First-principles data

## Cu4As4ClF19 [P1]
LDA+U results
remark: not the ground state
maximum atom-resolved spin moment: 0.770 μB

## Hg4SSe3 [Pmn21], P substituting for Se (site 2 of 2), 1 in 12
HSE06 results
maximum atom-resolved spin moment: 0.054 μB

## MnPd₂Ga, (100) film, approximately 8 Å in thickness, {110}-oriented in the parent tetragonal frame, aluminum in place of the outermost gallium
PBEsol results
maximum atom-resolved spin moment: 4.211 μB

## NaMg15C24 [Cm]
r²SCANh results
remark: doubtful: the k-mesh, or the interpolation on it, may be too coarse
maximum atom-resolved spin moment: 0.028 μB